DFT results

When a complex of a Ca substitutional on Ga and a Si substitutional on Ga (Ca(Ga)–Si(Ga)) in alpha-gallium(III) nitride (charge +1, spin 1/2, about C1 symmetry, nucleus: Ga with 4 N at 1.94 to 1.95 Å, 3.38 Å from the atom with the most spin) is calculated with PBEsol on HSE06 geometries (remark: the isotropic part lacks core polarization), the Fermi contact term for ⁶⁹Ga is -15.7 MHz and the b(⁶⁹Ga) (axial hf term, A∥ = a + 2b) is 0.61 MHz.

We ran HSE06 on Cd on Ga's site in β-Ga2O3 (C2/m) (charge +1, spin 1, on the Ga site with 6 O at a mean 2.00 Å, about Cs symmetry, nucleus: Ga with 4 O at 1.82 to 1.88 Å, 1.88 Å from the atom with the most spin, mean of 2 alike) (remark: the isotropic part lacks core polarization) and found that its Fermi contact term for ⁶⁹Ga is -30.0 MHz and its b(⁶⁹Ga) (axial hf term, A∥ = a + 2b) is 0.73 MHz.

When Ir on Ga's site in zinc-blende GaAs (F-43m) (charge 0, spin 1, about Cs symmetry, nucleus: Ga with 4 As at 2.45 to 2.49 Å, 3.99 Å from the atom with the most spin, mean of 2 alike) is calculated with r2SCAN on HSE06 geometries (remark: the ground state is unsure; the isotropic part lacks core polarization; in a test radical the isotropic part was over 25% off the all-electron value), the Fermi contact term for ⁶⁹Ga is 41.5 MHz and the b(⁶⁹Ga) (axial hf term, A∥ = a + 2b) is 2.33 MHz.

When a complex of a Cd substitutional on Ga and interstitial H (Cd(Ga)–H(i)) in 3C-gallium(III) phosphide (charge -1, spin 1/2, about C3v symmetry, nucleus: Ga with 4 P at 2.36 to 2.37 Å, 2.97 Å from the atom with the most spin, mean of 3 alike) is calculated with PBEsol on HSE06 geometries (remark: this charge is never the stable one; the isotropic part lacks core polarization), the Fermi contact term for ⁶⁹Ga is 39.3 MHz and the b(⁶⁹Ga) (axial hf term, A∥ = a + 2b) is 0.07 MHz.